First-principles data

NbN (Fm-3m), under a constant hydrostatic tension of 2 GPa, in tension along [111], other stresses relaxed, stress and strain counted from the hydrostatic state | r2SCAN meta-GGA (remark: in r2SCAN the structure is unstable, or nearly so, even before it's strained) | transverse strain (along [1-10], at 45% tensile strain) -8.5 % | transverse strain (along [1-10], at 47.5% tensile strain) -8.6 % | transverse strain (along [1-10], at 50% tensile strain) -8.8 % | transverse strain (along [1-10], at 52.5% tensile strain) -8.9 % | transverse strain (along [1-10], at 55% tensile strain) -9.0 % | transverse strain (along [1-10], at 57.5% tensile strain) -9.0 %
CMo (P6̄m2), Pt_C | PBEsol on r2SCAN geometries (remark: not checked against measurements) | solution energy (against bulk Pt and diamond) 7.09 eV
amorphous In-Ga-Zn oxide (In:Ga:Zn = 10:1:1), H atom (neighbours In at 1.84 Å (which has 5 O), In at 2.24 Å (4 O); nearest O at 2.68 and 2.77 Å) at an O vacancy holding one H (charge -1; as H on metal; the missing O was bonded to 3 In; nearest metals In at 1.8 Å, In at 2.2 Å, In at 2.2 Å, In at 2.9 Å and In at 3.6 Å) | LAK on r2SCAN geometries (remark: such values missed their lab check, which had only other elements; a learned potential made the glass; it may ionize in a larger cell; metals trap two of the electrons, and in HSE06 such forms are almost never as stable as charge +1) | quadrupole coupling C_Q of ²H 0.040 MHz | field-gradient asymmetry η 0.50
GaN, Sc_Ga–Nᵢ center, charge 0, spin 1/2, about C1 symmetry, nucleus: Ga with 4 N at 1.91 to 1.95 Å, 2.54 Å from the atom with the most spin | DD-PBE0 on HSE06 geometries | quadrupole coupling eQVzz/h of ⁶⁹Ga 31.1 MHz | net spin on the atom (in its Voronoi cell) 0.030 electrons
amorphous oxide with a metal composition of In:Ga:Zn = 2:1:1, In atom (bonded to 6 O; 3.76 Å from the defect) at interstitial H (charge -1; as a hydroxyl; nearest metals In at 2.4 Å, Ga at 2.5 Å, In at 2.8 Å, In at 2.8 Å and In at 3.2 Å) | r2SCAN meta-GGA (remark: not checked against measurements; a learned potential made the glass; it may ionize in a larger cell; metals trap two of the electrons, and in HSE06 such forms are almost never as stable as charge +1; includes a lasting rearrangement of the glass; without the cell's charged background, about 0.2 eV higher per unit of positive charge; with the core hole its sign may differ) | initial-state In 1s binding-energy shift (relative to its element's mean in the defect-free film) 0.06 eV | initial-state In 1s binding-energy shift (relative to the same atom without the defect) 0.01 eV
initially bare Al(111), then modified (added F: 10.9 per nm²), recoil ejection of F from the surface, kick along the outward normal to the F atom, which has 1 F-Al bond to the surface and is outermost, 0.83 nm² cell at 0 K, one trajectory after a recoil of 8.906 eV | r2SCAN molecular dynamics | force pulling the F back (at 5.88 fs) 4.52 eV/Å | force pulling the F back (at 12.74 fs) 3.62 eV/Å | force pulling the F back (at 19.54 fs) 2.74 eV/Å | force pulling the F back (at 29.22 fs) 1.33 eV/Å | force pulling the F back (at 40.29 fs) 0.55 eV/Å | force pulling the F back (at 50.22 fs) 0.30 eV/Å
amorphous Ga-Zn-O with Ga:Zn = 1:1, Zn atom (bonded to 4 O; 3.43 Å from the defect) at interstitial H (charge -1; as H on metal; nearest metals Ga at 1.6 Å, Ga at 2.5 Å, Zn at 2.7 Å, Ga at 2.8 Å and Zn at 3.0 Å) | r2SCAN meta-GGA (remark: not checked against measurements; a learned potential made the glass; usually not the lowest form at this charge; includes a lasting rearrangement of the glass; without the cell's charged background, about 0.2 eV higher per unit of positive charge; with the core hole its sign may differ) | initial-state Zn 1s binding-energy shift (relative to its element's mean in the defect-free film) -0.36 eV | initial-state Zn 1s binding-energy shift (relative to the same atom without the defect) -0.03 eV
c-BN, C_B–S_N center, charge +1, spin 1/2, about C3v symmetry, nucleus: B with 4 N at 1.54 to 1.56 Å, 2.28 Å from the atom with the most spin, mean of 3 alike | r2SCAN on HSE06 geometries | quadrupole coupling eQVzz/h of ¹¹B 0.39 MHz | net spin on the atom (in its Voronoi cell) 0.014 electrons
AlCTa₂ (P6₃/mmc), manganese diffusion via vacancies, substitutional on the Al site, paired with V_Al | optB86b-vdW on r2SCAN geometries (remark: not checked against measurements) | solute-vacancy binding energy (positive if they attract) -0.11 eV
Hf-for-Si substitution near the HfO₂/Si(001) interface, 8.1 Å into the Si from interface 2, the lower (001) face of Si against HfO2, at a site bonded to 4 Si | HSE06 hybrid DFT (remark: one site in one model; one charge is only metastable; includes a wider rearrangement of the stack; its depth differs with its charge) | transition level above valence band of Si (+2/0) -0.11 eV | transition level below conduction band of Si (+2/0) 1.24 eV | transition level above valence band of amorphous HfO2 (+2/0) 2.66 eV | transition level below conduction band of amorphous HfO2 (+2/0) 2.89 eV | transition level above valence band of Si (+1/0) -0.37 eV | transition level below conduction band of Si (+1/0) 1.49 eV
layered hexagonal (held flat) Zn0.67Mg0.33O with Ca on 16.7% of the cation sites, stress-free, one quasi-random Zn24Mg16Ca8O48 cell | r2SCAN meta-GGA (remark: not checked against measurements) | lattice constant a 3.536 Å | lattice constant c 4.413 Å
amorphous Ga-Zn-O with Ga:Zn = 5:1, H atom (neighbours Ga at 1.56 Å (which has 3 O); nearest O at 2.53 and 2.61 Å) at an O vacancy holding one H (charge +1; as H on metal; the missing O was bonded to 2 Ga and 1 Zn; nearest metals Ga at 1.8 Å, Ga at 2.2 Å, Zn at 2.4 Å, Ga at 2.9 Å and Ga at 3.1 Å) | LAK on r2SCAN geometries (remark: such values missed their lab check, which had only other elements; a learned potential made the glass) | quadrupole coupling C_Q of ²H 0.090 MHz | field-gradient asymmetry η 0.04